First-principles data

amorphous In-Zn-O with In:Zn = 1:2, Zn atom (bonded to 4 O at 1.90 to 2.06 Å) (the lower in coupling of 2 such), defect-free, quenched sample 5 by DFT (r2SCAN) (remark: such values missed their lab check; a learned potential made the glass) => ⁶⁷Zn quadrupolar coupling constant C_Q 18.4 MHz, quadrupolar asymmetry parameter ηQ 0.83
bare rutile SnO2(110), ordered monolayer of the thiol C11H24OS (R-SH → RS* + H*, R = 11-hydroxyundecyl, H* on a surface anion), 3.11 molecules per nm², 2 per cell by rev-vdW-DF2 (remark: this kind of calculation missed its lab check; sensitive to the slab's thickness; such changes were mostly too negative) => change in work function after coating, taken as the vacuum-level step with band bending neglected -1.48 eV
amorphous In-Ga-O with In:Ga = 2:1, Ga atom (bonded to 5 O at 1.90 to 2.10 Å), defect-free, quenched sample 5 by HSE06 on r2SCAN geometries (remark: such values missed their lab check; a learned potential made the glass) => ⁷¹Ga quadrupole coupling constant (C_Q) 11.1 MHz
B4 ZnO, vanadium on the Zn site, net spin 0 μB at charge +3 and 1 μB at charge +2 by HISS (remark: such barriers missed their lab check, and real ones can be far lower) => Marcus electron-capture barrier, q = +3 0.43 eV, classical barrier to hole trapping by the defect in charge state +2, from configuration-coordinate curves 0.06 eV, Marcus activation energy for hole capture by the defect in charge state +2 0.06 eV